Calculations on Al₉Pt₃Sr in #155 with r²SCAN yield an electronic DOS at the Fermi energy of 0.22 per eV per atom.